First-principles data

| Crystal | Space group | Method | Result |
|---|---|---|---|
| CoV$_2$S$_4$ | C2/m | DFT (r2SCAN) | logarithmic volume derivative of the magnetic moment 0.81; modulus of hydrostatic compression 79.6 GPa |
| CeScO3Cl | C2/m | DFT (r2SCAN) | computed E$_g$ (direct) 2.18 eV |
| Mg6Pd5In | Immm | DFT (r2SCAN) | width of the energy range where the principal components of Re ε differ in sign 0.00 eV; interband ε$_2$ averaged over 800–2500 nm 25 |
| RbMnInCl4 | P21/m | r2SCAN+U+rVV10 | Weiss temperature -4.5 K |
| Ni$_2$Zr$_3$B$_2$N$_3$ | I4/mmm | DFT (r2SCAN) | ħω_p 3.84 eV; rms electron group velocity at E$_F$ 4.65 ×10⁵ m/s; ρ·λ 16.4 ×10⁻¹⁶ Ω m²; smallest intraband plasma frequency 2.21 eV; maximum plasma frequency 4.44 eV; resistivity–mean free path product along the best axis 12.6 ×10⁻¹⁶ Ω m² |
| CuZnW$_2$O$_8$ | P1 | r2SCAN+U | absolute value of eQV_zz/h at the zinc nucleus 11.5 MHz; position of the highest-frequency peak in the zinc NQR spectrum 3.38 MHz |
| Bi$_6$SeO$_{12}$ | R-3 | DFT (r2SCAN) | Bader volume averaged over Bi sites 18.9 Å^3; Bader volume averaged over Se sites 6.8 Å^3; Bader volume averaged over O sites 13.9 Å^3 |
| AgPt$_2$S$_4$ | Fd-3m | DFT (r2SCAN) | 450 nm reflectance 45 %; 550 nm reflectance 41 %; 633 nm reflectance 39 %; 650 nm reflectance 39 % |
| Sc2Ni3Zn4 | Fmmm | DFT (r2SCAN) | ε$_2$ at 0.5 eV excluding the intraband (Drude) term 98; ε$_2$ at 0.75 eV excluding the intraband (Drude) term 53; ε$_2$ at 1 eV excluding the intraband (Drude) term 38; ε$_2$ at 1.25 eV excluding the intraband (Drude) term 42; ε$_2$ at 1.5 eV excluding the intraband (Drude) term 33; ε$_2$ at 2 eV excluding the intraband (Drude) term 21 |
| WMn$_2$P$_{12}$ | C2/c | DFT (r2SCAN) | electron m* (∥ b) 0.47 m₀; electron mass in a direction 7° away from the perpendicular to the b–c plane 0.66 m₀; electron effective mass in a direction tilted 7 degrees from the c axis 3.1 m₀ |
| Ba$_2$InBi$_2$ | P4/mbm | r2SCAN+rVV10 | computed band gap 0.0 eV |
| Sr$_2$Mg | I4/mmm | DFT (r2SCAN) | principal EFG component V$_{zz}$ at the Sr site -0.13 ×10²¹ V/m²; quadrupole asymmetry parameter for strontium 0.00; absolute value of eQV_zz/h at the strontium nucleus 0.960 MHz; position of the highest-frequency peak in the strontium NQR spectrum 0.160 MHz; principal EFG component V$_{zz}$ at the Mg site 0.18 ×10²¹ V/m²; quadrupole asymmetry parameter for magnesium 0.00 |
| Pd7Ge2Sb | I4/mmm | DFT (r2SCAN) | atomic volume 16 Å^3/atom |
| Sr2H3I | P-3m1 | DFT (r2SCAN) | in-plane (ab) electron effective mass 0.85 m₀; effective mass of electrons along the crystallographic c axis 0.43 m₀ |
| NaSrLaF$_6$ | P3 | DFT (r2SCAN) | density of states effective mass for electrons 32 m₀; electron effective density of states (Nc) at room temperature 4.6e+21 per cm³; energy separation to the next conduction band 0.09 eV; hole effective mass m$_p$* 6.8 m₀; hole density-of-states effective mass 11 m₀; effective valence band density of states (300 K) 8.8e+20 per cm³ |
| MgTa2Pt9 | P4/mmm | DFT (r2SCAN) | unscreened Drude ħω_p 2.02 eV; solar absorptance α$_s$ (opaque) 42 %; visible light transmittance of a 10 nm film 12 %; width of the energy range where the principal components of Re ε differ in sign 0.00 eV; interband ε$_2$ averaged over 800–2500 nm 28 |